Computed values

crystal; symmetry; system; theory; result; measured
(010) GaIn2AsSb2 surface; No. 44; 5.7 Å film; r²SCAN; work function 5.05 eV; -
(11-20) wurtzite CdSe surface; No. 186; 8.6 Å film; revTPSS; electron affinity 4.14 eV; CdSe (hexagonal, P63mc): electron affinity 4.95 eV
ScAlN2; C2/m; (010) surface, 7.6 Å film; PBE; ionization energy 3.80 eV; -
(010) BaPSe3 surface; No. 14; 16.3 Å film; PBE; "mean distance to the nearest neighbour 2.438 Å; distance between the film's outermost nuclei 16.11 Å; shortest distance between two atoms 2.200 Å"; -